First-principles data

SnGe$_2$SeTe$_2$ (space group #156) | HSE06@PBE | calculated energy band gap 0.51 eV
Sn$_2$SSe$_3$ (space group #164), P$\bar{3}$m1 configuration, 25% heteroatomic pairs | HSE06@PBE | calculated energy band gap 1.04 eV